Simulation summary

- Mg3Hg2ZnSe6 (P3m1): PBEsol enthalpy of formation -0.77 eV/atom
- W4S6TeSe (Cm): optPBE-vdW enthalpy of formation -0.76 eV/atom
- MgPt6Ag (Fm-3m): LDA (remark: doubtful) density of states N(E) averaged over approximately EF ± 0.2 eV 0.820 states/eV per atom
- NbS2 (R-3m), at 1.5 GPa: HSE06+D3(BJ) density of states N(E) averaged over approximately EF ± 0.2 eV 0.442 states/eV per atom, mean Fermi speed 5.822 10⁵ m/s